DFT results

Compound; Case; Functional; Remark; Change in atomic-sphere s occupancy Δns (same atom, with the defect minus without)
a-InGaZnO4 (low density, 4.75 g/cc); "Ga atom (with a share of the trapped electrons; neighbours O at 1.84, 1.84 and 1.95 Å; nearest metal In at 2.68 Å; 1.63 Å from the defect) at an O vacancy (charge 0; the missing O was bonded to 1 In and 2 Ga; nearest metals In at 1.6 Å, Ga at 1.6 Å, Ga at 2.5 Å, Ga at 3.3 Å and Ga at 3.6 Å)"; r2SCAN; "a learned potential made the glass; includes a lasting rearrangement of the glass"; 0.07